First-principles data

Zr3O3N2 (space group Cmcm), (0 2 3) slab by r2SCAN+rVV10 -> surface energy γ 1.47 J/m2
Hf2O (space group Pnnm), (1 0 1) slab by r²SCAN -> surface energy γ 2.04 J/m2
FeCo3Al2 (space group P4/mmm), (102) surface by r2SCAN+rVV10 -> surface energy γ 2.87 J/m2
iron(II) aluminate spinel, (1 0 0) slab by r²SCAN -> surface energy γ 1.42 J/m2
Cu2ZnSiSe2S2 (space group Pc), (2 3 0) slab by r²SCAN (remark: perhaps lowered by a distortion) -> surface energy γ 0.41 J/m2
BaMo4O8(PO4)2 (space group I-42m), (0 0 1) slab by r2SCAN+U -> surface energy γ 0.17 J/m2
chalcopyrite AGSe, (1 1 0) slab by r2SCAN+rVV10 -> surface energy γ 0.46 J/m2
TiSn4O10 (space group P-1), (112) surface by r²SCAN -> surface energy γ 1.10 J/m2
NaPd2AuSi2 (space group Imma), (010) surface by r²SCAN -> surface energy γ 0.79 J/m2
NaC10NF14 (space group P-1), (010) surface by r²SCAN -> surface energy γ 0.02 J/m2
CdSnAsP (space group I212121), (110) surface by r²SCAN -> surface energy γ 0.62 J/m2
wurtzite-stannite Cu2CdSiS4, (1 2 0) slab by r²SCAN -> surface energy γ 0.31 J/m2